Calculated properties

Q: What does ωB97M-V//ωB97X-D3(BJ) give for the homogeneous gas reaction in which Pt(PF<sub>3</sub>)<sub>3</sub> oxidatively adds CH<sub>3</sub>CH<sub>2</sub>I to afford Pt(C<sub>2</sub>H<sub>5</sub>)I(PF<sub>3</sub>)<sub>3</sub> (remark: this method missed its lab check on transition metals' reaction enthalpies; the path may end in a higher isomer of the product)?
A: The ΔH of reaction at 298 K is -46.3 kJ/mol, the Δ<sub>r</sub>G(100 °C, 1 bar) is 25.0 kJ/mol, the Δ<sub>r</sub>G(200 °C, 1 bar) is 44.7 kJ/mol, the Δ<sub>r</sub>G(300 °C, 1 bar) is 64.3 kJ/mol and the Δ<sub>r</sub>G(400 °C, 1 bar) is 83.7 kJ/mol.

Q: What does rev-vdW-DF2 give for O migration (outward) at NbSi<sub>2</sub>(10-12) (Si termination) (O coverage 9.8 nm⁻² (10 per cell), least strongly bound atom, lowest-energy site at depth 2.15–4.3 Å → lowest-energy subsurface site at depth ≤ 2.15 Å, others stay on the surface) (remark: not checked against measurements; the layer reconstructs the surface, and other reconstructions may be lower; not the effective barrier, as the route passes a lower minimum that would trap the atom)?
A: The E<sub>TS</sub> − E<sub>IS</sub> without zero-point energy is 0.80 eV.

Q: What does RPBE give for one Ag adatom on strained W(110) (ε<sub>xx</sub> = ε<sub>yy</sub> = +3%) (remark: the same calculation in r2SCAN+rVV10 missed its lab check on metal adatoms)?
A: The adsorption energy relative to the free atom (negative = bound) is -2.350 eV.

Task: estimate the rev-vdW-DF2 result for Te-Ga-Ga-Se-Se-Ga-Ga-Te (bottom to top) Ga<sub>2</sub>SeTe bilayer of GaSe-type layers in AbbA BaaB stacking (site order: bottom to top, uppercase = anion) (remark: not checked against measurements; sensitive to the choice of valence shells).
Answer: perpendicular distance between facing atomic planes of neighbouring layers 3.205 angstrom

Task: estimate the optB86b-vdW on r2SCAN geometries result for Rh migration by the vacancy mechanism in TiTaN2 (space group I41/amd) (an ordered alloy, on N's site, paired with a vacancy of N) (remark: the same calculation in r2SCAN missed its lab check).
Answer: E<sub>a</sub> for diffusion at constant c<sub>v</sub> 2.13 eV

Q: What does HSE06-D3(BJ)//r2SCAN+rVV10 with a CCSD(T) cluster correction give for the reaction N-SiH2(NEt2)* + NH2 → N-SiH2(NH2)* + NEt2 (ligand's substitution by a radical; following N-H* + SiH2(NEt2)2 → N-SiH2(NEt2)* + HNEt2; the grafted Si is bonded to one NH of the surface) on β-Si<sub>3</sub>N<sub>4</sub>(0001) with 6.0 surface NH<sub>2</sub> and 6.0 surface NH species per square nanometre (surface supercell of 1.50 nm²) (remark: not checked against measurements)?
A: The energy of reaction between isolated reactants and isolated products is -0.41 eV, the reaction energy from separated reactants to adsorbed products, before desorption is -0.72 eV and the E<sub>des</sub> of the gaseous product is 0.31 eV.

Q: What does RPBE on r2SCAN geometries give for vacancy-assisted osmium migration in NbAl<sub>3</sub> (space group I4/mmm) (Al sublattice, paired with V_Al, rich limits at the elemental references or the onset of spontaneous vacancy formation, other compounds not considered) (remark: the same calculation in r2SCAN missed its lab check; diffusion in real samples may be far faster)?
A: The Q with thermal equilibrium vacancies (Nb-rich limit) is 2.65 eV and the Q with thermal equilibrium vacancies (Al-rich limit) is 3.21 eV.

Q: What does PBEsol give for the band of the bend of OH bonded to Si (the higher in wavenumber of 2 such; one mode per cell) at the reacting site after the step O-H* + HfCp2Cl2 → O-Hf(C5H5)2Cl* + HCl on α-cristobalite SiO2(101) with 4.9 single silanols per nm² (1.6 nm² cell) (remark: not checked against measurements; the product may have lower forms)?
A: The IR band intensity per simulation cell (electric field along the surface normal) is 10 km/mol.